| Crystal | System | Functional | Remark | Segregation energy from its most stable site in bulk Al (negative if bound) (most stable site) [eV] |
|---|---|---|---|---|
| silicon-containing Σ = 3 (112)[1-10] symmetrical tilt boundary in face-centred cubic Al | 1.28 solute atoms/nm² | r²SCAN | this method missed its lab check | -0.22 |